formula  space group  functional  remark  energy of mixing from SrV2O6 and SrSb2O6 in the C2/m structure [meV/atom]
SrVSbO<sub>6</sub>  Cm  PBEsol  doubtful: the cell and its end members may not have kept one structure  29.08